r2SCAN gives boundary diffusion of Ti in fcc Ir along the Σ11 (113)[1-10] symmetric tilt boundary (remark: this method missed its lab check) an activation energy including any defect formation (along [1-10]) of 2.67 eV, an activation energy including any defect formation (along [33-2]) of 3.78 eV, an activation energy in the easiest direction minus the bulk's of -1.76 eV and an activation energy in the easiest direction minus the bulk's, plus the segregation energy of -1.75 eV.

r2SCAN predicts that Sn diffusion along the Σ7 (21-30)[0001] symmetric tilt grain boundary in hcp Ru (remark: this method missed its lab check) has an activation energy including any defect formation (along [0001]) of 3.36 eV, an activation energy including any defect formation (along [4-510]) of 4.28 eV, an activation energy in the easiest direction minus the bulk's of -1.43 eV and an activation energy in the easiest direction minus the bulk's, plus the segregation energy of -2.99 eV.

RPBE predicts that Ti diffusion in bulk Mo (remark: the same calculation in r2SCAN missed its lab check) has an activation energy including any defect formation of 4.09 eV.

r2SCAN gives Al transport along the Σ9 (114) symmetric [1-10]-tilt grain boundary in face-centered cubic Cu (remark: this method missed its lab check) an activation energy including any defect formation (along [1-10]) of 1.53 eV and an activation energy including any defect formation (along [22-1]) of 1.61 eV.

r2SCAN gives diffusion of magnesium in bulk rhodium (remark: this method missed its lab check) an activation energy including any defect formation of 3.59 eV.